DFT results

compound, space group, system, functional, E_vac − EF [eV]
Ge2Ni2Sm(105) surface, I4/mmm, spin polarisation off, DFT-r2SCAN, 3.81